Computed values

Calculations on nickel at the zinc position in MgZn7Se8 (F-43m) (an ordered alloy, on the 24g site with 4 Se neighbours at a mean 2.46 Å) with r²SCAN yield a distance from the Ni atom to its nearest neighbour, Se (charge +1) of 2.37 Å, a displacement of the Ni atom from the lattice site (charge +1) of 0.04 Å, a distance from the Ni atom to its nearest neighbour, Se (charge 0) of 2.41 Å, a displacement of the Ni atom from the lattice site (charge 0) of 0.08 Å, a distance from the Ni atom to its nearest neighbour, Se (charge -1) of 2.40 Å and a displacement of the Ni atom from the lattice site (charge -1) of 0.06 Å.

With DD-RSH-CAM, we obtain for nickel at the arsenic position in monoclinic As2Se3 (P21/c) (on the 4e site with 3 Se neighbours at a mean 2.42 Å) (remark: this charge state isn't settled) a distance from the Ni atom to its nearest neighbour, Se (charge +1) of 2.40 Å, a displacement of the Ni atom from the lattice site (charge +1) of 0.30 Å, a distance from the Ni atom to its nearest neighbour, Se (charge 0) of 2.43 Å, a displacement of the Ni atom from the lattice site (charge 0) of 0.46 Å, a distance from the Ni atom to its nearest neighbour, Se (charge -1) of 2.46 Å and a displacement of the Ni atom from the lattice site (charge -1) of 0.37 Å.